Simulation summary

When Va_{O}[0] in orthorhombic BaTiO3 (4e site (0.5, 0.24, 0.27), under O-rich conditions) is calculated with r2SCAN, the unrelaxed E_form is 6.46 eV.
When Va_{Ti}[0] in Heusler Co2TiSn (Ti-rich regime) is calculated with r2SCAN (remark: ends as Co on Ti's site beside a vacancy of Co), the unrelaxed E_form is 3.95 eV and the net magnetic moment change Δμ is -1.6 μB.
We ran r2SCAN on a neutral N vacancy in TaON (C2/m) (site 4i at 0.26 0 0.15, N-rich) and found that its unrelaxed E_form is 4.13 eV.
When Va_{Hf}[0] in cubic HfRuRhSn (F-43m) (Hf-rich regime) is calculated with r2SCAN, the unrelaxed E_form is 2.84 eV.
When Va_{Sb}[0] in trigonal SrMn2Sb2 (P-3m1) (Sb-rich regime) is calculated with r2SCAN+rVV10, the unrelaxed E_form is 3.99 eV and the net magnetic moment change Δμ is 1 μB.
We ran r2SCAN on Va_{S}[0] in tetragonal CuZn2AlS4 (I-42m) (S-rich regime) and found that its unrelaxed E_form is 4.65 eV and its net magnetic moment change Δμ is 0.0 μB.
We ran r2SCAN on a neutral Ag vacancy in AgCu2PS4 (Pmn21) (Ag-rich) and found that its unrelaxed E_form is 0.45 eV.
When Va_{Sc}[0] in monoclinic Sc5TiN6 (C2/m) (2a site (0, 0, 0), Sc-rich conditions) is calculated with r2SCAN, the unrelaxed E_form is 7.14 eV and the net magnetic moment change Δμ is 0.0 μB.